r2SCAN+rVV10 gives CdHfN2 (space group I-42d) a magnetic moment of 0.0 Bohr magnetons per atom. r2SCAN+rVV10 predicts that TmCuMgS3 (space group R3m) (remark: 4f moments left out) has a magnetic moment of 0.0 Bohr magnetons per atom. DFT-r2SCAN gives La₂InF (space group P4/nmm, no. 129) a magnetic moment of 0.0 Bohr magnetons per atom. DFT-r2SCAN predicts that Mn3Fe4Co8Zn (space group Pm-3m) has a magnetic moment of 2.1 Bohr magnetons per atom. DFT-r2SCAN gives AlReO4 (space group Cmmm) a magnetic moment of 0.0 Bohr magnetons per atom. r2SCAN+rVV10 gives tetragonal SnF₂ a magnetic moment of 0.0 Bohr magnetons per atom. r2SCAN+rVV10 predicts that NdAsO₃ (space group P2₁/m, no. 11) (remark: 4f moments left out) has a magnetic moment of 0.0 Bohr magnetons per atom. DFT-HSE06 gives HgCd₃In₂As₂S₄ (space group P1, no. 1) a magnetic moment of 0.0 Bohr magnetons per atom. r2SCAN+rVV10 gives InBi₃ (space group P3̄m1, no. 164) a magnetic moment of 0.0 Bohr magnetons per atom. r2SCAN+D4 gives GeNbTe3 (space group P3m1) (remark: the magnetic order is undecided) a magnetic moment of 0.0 Bohr magnetons per atom. DFT-r2SCAN gives ScCu₂Si₂ (space group I4/mmm, no. 139) a magnetic moment of 0.0 Bohr magnetons per atom. vdW-DF3-opt2 gives Na₄Bi₂O (space group P2/m, no. 10) a magnetic moment of 0.0 Bohr magnetons per atom. r2SCAN+D4 predicts that LiAgSe (space group R3̄m, no. 166) has a magnetic moment of 0.0 Bohr magnetons per atom. optB86b-vdW gives Y₂GeTe₇ (space group Cmmm, no. 65) a magnetic moment of 0.0 Bohr magnetons per atom. DFT-r2SCAN gives BaCu₂O₄ (space group I4₁/a, no. 88) a magnetic moment of 0.0 Bohr magnetons per atom. DFT-r2SCAN predicts that ScTeSe (space group P1̄, no. 2) has a magnetic moment of 0.0 Bohr magnetons per atom. DFT-HSE06 gives ScNbO₄ (space group Pnc2, no. 30) a magnetic moment of 0.0 Bohr magnetons per atom. DFT-r2SCAN gives Mg₄HgCd₃ (space group I4/mmm, no. 139) a magnetic moment of 0.0 Bohr magnetons per atom. DFT-r2SCAN gives Nb₂VC₂ (space group C2/m, no. 12) a magnetic moment of 0.0 Bohr magnetons per atom. r2SCANh predicts that YTiTaO₆ (space group Cm, no. 8) has a magnetic moment of 0.0 Bohr magnetons per atom. DFT-r2SCAN gives CuTaS₂ (space group R3m, no. 160) a magnetic moment of 0.0 Bohr magnetons per atom. DFT-r2SCAN predicts that Lu2W3O12 (space group Pbcn) has a magnetic moment of 0.0 Bohr magnetons per atom. DFT-r2SCAN gives MoRe₂B₆ (space group R3̄m, no. 166) a magnetic moment of 0.0 Bohr magnetons per atom. DFT-HSE06 gives Ga₂SbP (space group I4̄2d, no. 122) a magnetic moment of 0.0 Bohr magnetons per atom.